First-principles data

1. C2H6BaN8O4 (space group C2/c, no. 15), electrons: HSE06+SOC thermopower at 900 K for a doping level of 1e+18 cm⁻³ -774 μV K⁻¹, thermopower at 900 K for a doping level of 1e+19 cm⁻³ -576 μV K⁻¹, thermopower at 900 K for a doping level of 1e+20 cm⁻³ -377 μV K⁻¹, thermopower at 900 K for a doping level of 1e+21 cm⁻³ -173 μV K⁻¹
2. Li2 O11 Ta4 (space group R-3c, no. 167), holes: r2SCAN+SOC thermopower at 900 K for a doping level of 1e+18 cm⁻³ 818 μV K⁻¹, thermopower at 900 K for a doping level of 1e+19 cm⁻³ 620 μV K⁻¹, thermopower at 900 K for a doping level of 1e+20 cm⁻³ 422 μV K⁻¹, thermopower at 900 K for a doping level of 1e+21 cm⁻³ 234 μV K⁻¹